Calculated properties

PBE gives HfSnNO (space group R3m) a formation energy from the elements of -1.60 eV/atom.